Y3Se2S2 (C2/m), (001)-oriented surface, 6.8 Å slab by BEEF-vdW (remark: doubtful: it includes the strain energy of another functional's geometry) -> E_surf 0.53 J/m2
half-Heusler TmNiSb, (110)-oriented surface, 4.4 Å slab by DFT (PBEsol) -> E_surf 1.12 J/m2
MoPt2 (Immm), (110) surface, 13.5 Å film by DFT (PBEsol) -> E_surf 2.30 J/m2
Y2Ir3Ga (P63/mmc), (10-10)-oriented surface, 14.2 Å slab by HISS (remark: doubtful: it includes the strain energy of another functional's geometry) -> E_surf 2.09 J/m2